Computed values

SiO₂/Si(110) stack, Si atom (bonded to 1 H at 1.60 Å, 1 O at 1.61 Å and 2 Si at 2.29 to 2.33 Å; bonded to the added H; 1.2 Å into the Si from the interface) at interstitial H (charge +1; 1.7 Å into the Si from the interface) in a stack by HSE06 ΔSCF (remark: atoms' shifts narrowly missed their lab check; one small model of the interface; the frozen core made Si's shifts 12% too large in test molecules) → core-level Si 2p binding-energy shift (relative to the mean line inside the Si without the defect) 2.08 eV